PBE gives the (10-10) surface of In3AlGa2P3As3 (P31m) (12.3 Å film) a surface energy of 0.35 J/m². PET-OMAD-S (machine-learned potential) predicts that the (10-11) surface plane of trigonal Sb3In2 (P-3m1) (thickness t = 7.1 Å) has a surface energy of 0.38 J/m². PBEsol predicts that the (010) surface plane of monoclinic Pt6STe5 (Cm) (thickness t = 5.8 Å) has a surface energy of 1.13 J/m². PW91 gives the (100) surface plane of monoclinic Ga3As2Sb (C2) (thickness t = 12.4 Å) (remark: doubtful: it includes the strain energy of another functional's geometry) a surface energy of 0.50 J/m². PBE predicts that the (001) surface of CoNiSi2 (P21) (17.9 Å film) has a surface energy of 1.22 J/m². r²SCAN gives the (100) surface plane of orthorhombic CsCNS (Pnma) (thickness t = 4.1 Å) a surface energy of 0.12 J/m². PET-MAD-S 1.6 (machine-learned potential) gives the (10-10) surface plane of rhombohedral Nb2TaN3 (R32) (thickness t = 8.9 Å) a surface energy of 3.38 J/m². PBE+D4+U gives the (110) surface of GdS (Fm-3m) (9.8 Å film) (remark: not the ground state; doubtful: it includes the strain energy of another functional's geometry) a surface energy of 1.29 J/m².